DFT (PBEsol) gives AlB2-type Al2Th a density of electronic states g(E) within roughly 0.2 eV on either side of the Fermi level of 0.253 states/eV per atom and an average Fermi velocity of 4.337 10⁵ m/s. DFT (PBEsol) gives L12 Fe3Ge (111) (4.1-Å-thick slab) a density of electronic states g(E) within roughly 0.2 eV on either side of the Fermi level of 1.099 states/eV per atom, a spin polarization ratio near the Fermi energy of -51.22 % and a largest atomic spin magnetic moment of 2.269 Bohr magnetons. DFT (PBE) gives HfTa2C3 (P-3m1) a density of electronic states g(E) within roughly 0.2 eV on either side of the Fermi level of 0.265 states/eV per atom. DFT-LDA gives orthorhombic Ni2Pd3PtSi3 (010) (Amm2) (10.6-Å-thick slab) a density of electronic states g(E) within roughly 0.2 eV on either side of the Fermi level of 0.319 states/eV per atom. r2SCAN+SOC gives MnP-type IrSi (100) (Pnma) (8.4-Å-thick slab) a density of electronic states g(E) within roughly 0.2 eV on either side of the Fermi level of 0.633 states/eV per atom. DFT (PBEsol) predicts that a (001)-oriented film of ordered NiGe0.5Si0.5 (film thickness ~12 Å, plane indexed on the ordered lattice, Hf replacing the outermost Ge atoms) has a density of electronic states g(E) within roughly 0.2 eV on either side of the Fermi level of 0.529 states/eV per atom. vdW-DF-C09 predicts that a sheet of LuNbSe6 (Pm) (1 layer) (remark: doubtful) has a density of electronic states g(E) within roughly 0.2 eV on either side of the Fermi level of 0.228 states/eV per atom. DFT (PBEsol) predicts that Pd (111) (15.9-Å-thick slab) has a density of electronic states g(E) within roughly 0.2 eV on either side of the Fermi level of 2.278 states/eV per atom. DFT-LDA predicts that a sheet of NbWS4 (Cm) (2 layers) has a density of electronic states g(E) within roughly 0.2 eV on either side of the Fermi level of 0.469 states/eV per atom. r2SCAN+rVV10 gives the (001) surface of Ti2VN3 (I4/mmm) (18.8 Å film) a density of electronic states g(E) within roughly 0.2 eV on either side of the Fermi level of 0.512 states/eV per atom. DFT-LDA gives rock-salt NZr (110) (Fm-3m) (11.4-Å-thick slab) a density of electronic states g(E) within roughly 0.2 eV on either side of the Fermi level of 0.397 states/eV per atom. MS2 gives monoclinic Si4TiV (001) (P2/c) (5.8-Å-thick slab) a density of electronic states g(E) within roughly 0.2 eV on either side of the Fermi level of 0.552 states/eV per atom. DFT-LDA gives a 2D form of monoclinic ordered Zr0.5Ti0.5Se2 (P2/m) (4 layers thick) (remark: doubtful) a density of electronic states g(E) within roughly 0.2 eV on either side of the Fermi level of 0.210 states/eV per atom. PW91 gives a (110)-oriented film of InP (around 8 angstroms thick, outermost indium swapped out for gallium) a density of electronic states g(E) within roughly 0.2 eV on either side of the Fermi level of 0.376 states/eV per atom. DFT (PBEsol) predicts that orthorhombic Fe2KS3 (110) (Cmcm) (20.0-Å-thick slab) (remark: doubtful) has a density of electronic states g(E) within roughly 0.2 eV on either side of the Fermi level of 0.574 states/eV per atom. DFT (PBE) gives HfZrRu2Sb2 (R3m) a density of electronic states g(E) within roughly 0.2 eV on either side of the Fermi level of 1.292 states/eV per atom.